Computed values

rev-vdW-DF2 predicts that an ordered monolayer of the carboxylic acid C12H24O2 (R-COOH → RCOO* + ½ H2, R = undecyl) on bare Au(111) (5.49 molecules per nm², 2 per cell) (remark: this kind of calculation missed its lab check; without the herringbone reconstruction) has a molecular layer thickness, taken as the vertical distance from the uncoated surface's top atom to the layer's top atom, H not counted of 15.3 angstrom.
rev-vdW-DF2 predicts that an ordered monolayer of the phosphonic acid C8H19O3P (R-PO(OH)2 → RPO3* + H2, R = octyl) on bare Ag(111) (4.63 molecules per nm², 1 per cell) (remark: this kind of calculation missed its lab check) has a molecular layer thickness, taken as the vertical distance from the uncoated surface's top atom to the layer's top atom, H not counted of 10.8 angstrom.
rev-vdW-DF2 predicts that an ordered monolayer of the carboxylic acid C12H25NO2 (R-COOH → RCOO* + ½ H2, R = 11-aminoundecyl) on pristine (0001) facet of Ru (3.97 × 10¹⁴ molecules/cm², 1 per cell) (remark: this kind of calculation missed its lab check) has a molecular layer thickness, taken as the vertical distance from the uncoated surface's top atom to the layer's top atom, H not counted of 13.3 angstrom.
rev-vdW-DF2 predicts that an ordered monolayer of the phosphonic acid C6H2F5O3P (R-PO(OH)2 → RPO3H* + H*, R = pentafluorophenyl, H* on a surface anion) on bare GaN(10-10) (3.04 molecules per nm², 1 per cell) (remark: this kind of calculation missed its lab check; protons moved, so the layer isn't quite the equation's product) has a molecular layer thickness, taken as the vertical distance from the uncoated surface's top atom to the layer's top atom, H not counted of 7.6 angstrom.